solid W(C8H10)(CO)3 (C8H10 has SMILES Cc1cccc(C)c1) (molecular crystal, P21/m symmetry, primitive-cell Z = 2, hypothetical structure with the Cr analogue as template) was studied in r2SCAN+rVV10//rev-vdW-DF2 (remark: the same calculation in rev-vdW-DF2 missed its lab check on differences between like compounds; melting and decomposition are ignored), where its log10 of the vapor pressure in Pa (25 °C) equals -4.4, its log10 of the vapor pressure in Pa (100 °C) equals -0.3, its log10 of the vapor pressure in Pa (150 °C) equals 1.6, its log10 of the vapor pressure in Pa (200 °C) equals 3.0 and its sublimation temperature at a vapor pressure of 1 Torr equals 441 K. Within r2SCAN + spin-orbit coupling + Boltzmann transport with a constant relaxation time, YIrSn (Pnma) (after r2SCAN structural relaxation, unit cell with b < a < c) (remark: the same calculation in r2SCAN missed its lab check on Hall coefficients for a constant mean free path; a component's sign depends on the scattering that is assumed; so anisotropic that a polycrystal's value can lie far from the mean) is found to have an ordinary weak-field Hall coefficient at 295 K (negative if electron-like) (field along a) of 8.88 ×10⁻¹⁰ m³/C, an ordinary weak-field Hall coefficient at 295 K (negative if electron-like) (field along b) of 2.75 ×10⁻¹⁰ m³/C, an ordinary weak-field Hall coefficient at 295 K (negative if electron-like) (field along c) of 2.29 ×10⁻¹⁰ m³/C and an ordinary weak-field Hall coefficient at 295 K (negative if electron-like) (averaged over directions) of 4.64 ×10⁻¹⁰ m³/C. Within DFT-r2SCAN, diffusion of the N_{O}-V_{O} complex in beta-Ga2O3 (C2/m) (path: the lowest for long-range travel along one line, charge -1) (remark: a rival form or path lies close; a doubtful electronic state; not checked against measurements) is found to have a migration barrier at a hydrostatic volume change of -1.5% of 3.982 eV, a migration barrier at a hydrostatic volume change of +1.5% of 3.854 eV, a migration barrier at -2% biaxial strain in the (001) plane of 3.992 eV, a migration barrier at +2% biaxial strain in the (001) plane of 3.689 eV, a migration barrier at -1% strain under uniaxial stress along [100] of 3.859 eV and a migration barrier at +1% strain under uniaxial stress along [100] of 3.982 eV. A substitutional K impurity at the Ga site in hexagonal GaN (total magnetization (μB): 2 for q = 0, 1 for q = -1) was studied in DFT-r2SCAN (remark: the spin is unsure; such values missed their lab check), where its relaxation energy (charge 0, from the geometry of charge -1) equals 0.32 eV, its Huang Rhys factor (charge 0, from the geometry of charge -1) equals 8.4, its effective phonon energy (charge 0, along the 0/-1 configuration coordinate) equals 26 meV, its relaxation energy (charge -1, from the geometry of charge 0) equals 0.35 eV, its Huang Rhys factor (charge -1, from the geometry of charge 0) equals 8.7 and its effective phonon energy (charge -1, along the 0/-1 configuration coordinate) equals 29 meV.